## zinc-blende AlAs [F-43m], Si on Al's site next to a vacancy of Al, charge -2, Cs symmetry
HSE06 at r2SCAN's lattice results
⟨d(Si–As)⟩ (defect Si, 4 neighbors, 64-site cell, 1 k-point): 2.400 Å